Computed values

| Compound | Symmetry | System | Theory | Remark | Result |
|---|---|---|---|---|---|
| Ba1 Ni2 P4 | I4/mmm, #139 | r2SCAN structure | DFT (r2SCAN) | - | (ρ₀λ)_a, constant mean free path 18.4 ×10⁻¹⁶ Ω m²; ρλ along the c axis at constant λ 20.1 ×10⁻¹⁶ Ω m²; ρ·λ (constant-MFP model, with ρ taken as 3/Tr σ) 19.0 ×10⁻¹⁶ Ω m² |
| Si | Fd$\bar{3}$m, #227 | in tension along [221], other stresses relaxed | DFT (r2SCAN) | - | shortest Si–Si bond length at peak stress among bonds present in the unstrained crystal 2.35 angstrom; maximum Si-Si distance at maximum stress among pairs that are neighbors at zero strain 2.74 angstrom |
| low-density amorphous structure of InGaZnO$_{4}$ at 4.75 grams per cubic centimetre | - | Ga atom (bonded to 4 O; to 5 O without the defect; 3.73 Å from the defect) at interstitial H (charge +1; as a hydroxyl; nearest metals Ga at 2.5 Å, In at 2.8 Å, In at 2.9 Å, In at 3.0 Å and In at 3.0 Å) | DFT (r2SCAN) | not checked against measurements; a learned potential made the glass; includes a lasting rearrangement of the glass; without the cell's charged background, about 0.2 eV higher per unit of positive charge; with the core hole its sign may differ | ΔE$_{B}$(Ga 1s, initial state) with respect to the pristine-film Ga average 0.47 eV; defect-induced initial-state shift in the Ga 1s binding energy of the same atom 0.54 eV |
| the reaction Rh(CO)* → Rh* + CO* on Rh(211) | - | - | rev-vdW-DF2 | this method puts whole depositions too far uphill | ΔE of reaction with adsorbates at infinite separation -0.03 eV |
| hydroxylated ($\bar{1}$11) surface of monoclinic HfO$_{2}$ with 2.3 terminal OH/nm² and 2.3 bridging OH/nm² | - | gain peak (mostly the O-H stretch of hydrogen-bonded OH bonded to two Hf; the lower in wavenumber of 2 such) in the infrared difference spectrum (after less before, reacting groups only, field normal to the surface, 20 cm-1 line width) of the step O-H* + WF6 → O-WF5* + HF, 1.3 nm² cell | r2SCAN+rVV10 | not checked against measurements; the product may have lower forms | height-matched single-line IR intensity gained per simulation cell 24 km/mol |
| alpha-quartz SiO$_{2}$ | - | Pt interstitial (Pt$_{i}$), net spin 0 μB at charge +2 and 1 μB at charge +1 | HISS | this method missed its lab check | (2+/+) defect level above the top of the valence band 2.61 eV; (2+/+) defect level below the bottom of the conduction band 6.36 eV |
| MoSi$_{2}$–O–MoSi$_{2}$ sandwich with C11b-structure (110) leads and 15.5 interlayer atoms per nm² | - | listed from the bottom up, close-packed rows parallel | RPBE | the same calculation in r2SCAN missed its lab check; an idealized interface; the parted faces rebuild; a small or negative work is unsure; a lower structure may exist | smallest work of separation among the possible fracture planes -0.07 J m-2 |
| β-Si$_{3}$N$_{4}$ | - | Ta interstitial (Ta$_{i}$), charge +3, spin 1, about S6 symmetry, nucleus: Si with 4 N at 1.72 to 1.75 Å, 4.55 Å from the atom with the most spin, mean of 6 alike | PBEsol on HSE06 geometries | the isotropic part lacks core polarization | isotropic hyperfine interaction with the ²⁹Si nucleus -0.74 MHz; axial component b of the ²⁹Si hyperfine tensor (A∥ = a + 2b) -0.12 MHz |